DFT results

aqueous [SbF3(H2O)2] (roughly square pyramidal, singlet) was studied in B3LYP-D4/C-PCM with no outer waters, where its shortest bond length from Sb to F equals 1.984 Å, its longest bond length from Sb to F equals 2.013 Å, its shortest bond length from Sb to water equals 2.614 Å and its longest bond length from Sb to water equals 2.621 Å. Within B3LYP-D4/C-PCM with no outer waters, [SbF2(OH)3]2− in water (roughly square pyramidal, singlet) is found to have a shortest bond length from Sb to F of 2.353 Å, a longest bond length from Sb to F of 2.397 Å, a shortest bond length from Sb to hydroxide of 2.052 Å and a longest bond length from Sb to hydroxide of 2.118 Å. the aqueous species SbF4(OH)2⁻ (octahedrally coordinated, singlet spin state) was studied in B3LYP-D4/C-PCM with no outer waters, where its shortest bond length from Sb to F equals 1.957 Å, its longest bond length from Sb to F equals 1.965 Å and its bond length from Sb to hydroxide equals 1.970 Å.